formula	symmetry	theory	result
Mg₃AgGa₄	Immm	DFT-r2SCAN	unscreened plasma energy of free electrons 7.39 eV; least unscreened plasma energy over polarisations 5.10 eV; lowest plasmon 12.45 eV; plasmonic quality −ε1/ε2 at 633 nm 0.79; sunlight absorbed by an opaque piece 20 %; daylight through a 10 nm film 16 %
BaYPd₈B₂	P6/mmm	DFT-r2SCAN	plasma frequency 3.46 eV; rms Fermi velocity 5.44 ×10⁵ m/s; resistivity times mean free path 24.1 ×10⁻¹⁶ Ω m²; lowest plasma frequency 2.75 eV; highest plasma frequency 4.57 eV; resistivity times mean free path along best axis 15.2 ×10⁻¹⁶ Ω m²
C₁₇H₁₆N₂O₄	P1̄	r²SCAN+rVV10	nearest neighbours (H–N) 1.03 Å; nearest neighbours (C–H) 1.08 Å; nearest neighbours (C–O) 1.22 Å; nearest neighbours (C–C) 1.35 Å; nearest neighbours (C–N) 1.37 Å
K₂CoBr₂Cl₄	C2/m	r²SCAN+U+rVV10	electrons per atom (filled shells, Cl 3p) 5.5; band centre from the Fermi level (filled shells, Cl 3p) -2.08 eV
LiBiUS₄	Imma	r²SCAN+rVV10	electrons per atom (filled shells, Bi 6s) 2.0; band centre from the valence band top (filled shells, Bi 6s) -10.46 eV; electrons per atom (filled shells, Bi 6p) 2.1; electrons per atom (filled shells, U 6d) 2.3; electrons per atom (filled shells, U 5f) 2.9; band centre from the valence band top (filled shells, U 5f) -0.95 eV
CrPt₈	I4/mmm	DFT-r2SCAN	states at the Fermi level per eV per atom of its element (Cr 3d) 1.88; states at the Fermi level per eV per atom of its element (Pt 5d) 1.36
Tl3SbO7	Cmcm	DFT-r2SCAN	plasma frequency 0.74 eV; rms Fermi velocity 2.96 ×10⁵ m/s; resistivity times mean free path 411 ×10⁻¹⁶ Ω m²; lowest plasma frequency 0.70 eV; highest plasma frequency 0.77 eV; resistivity times mean free path along best axis 296 ×10⁻¹⁶ Ω m²
NiPt₈Cu₂	C2/m	DFT-r2SCAN	resistivity times mean free path along worst axis 16.5 ×10⁻¹⁶ Ω m²; spin polarisation of current 16 %
CuCrZrSe4	Imma	DFT-r2SCAN	mean Bader charge (Cu) 0.49 e; mean Bader charge (Cr) 1.27 e; mean Bader charge (Zr) 2.04 e; mean Bader charge (Se) -0.95 e
Zr₅TaC₆	C2/m	DFT-r2SCAN	mean interband ε2 from 800 to 2500 nm 9.0
Li₂SrPuBr₈	P1̄	DFT-HSE06	computed least direct gap 1.95 eV
Rb₃Tl₃HgF₈	R3̄m	DFT-r2SCAN	r2SCAN gap without the coupling 3.25 eV
SrRhCuSb₂	P4/nmm	DFT-r2SCAN	unscreened plasma energy of free electrons 3.95 eV; least unscreened plasma energy over polarisations 1.64 eV; lowest plasmon 13.78 eV; plasmonic quality −ε1/ε2 at 633 nm 0.30; sunlight absorbed by an opaque piece 41 %; daylight through a 10 nm film 42 %
Sc3Zr3RhTe2	P-62m	DFT-r2SCAN	interband ε2 (3 eV) 12; interband ε2 (5 eV) 6.8
HfRuZn₄	F4̄3m	DFT-r2SCAN	electron effective mass 1.10 m_e
K3Pr2AcSe6	C2/m	r²SCAN+rVV10	distance to the next valence band 0.00 eV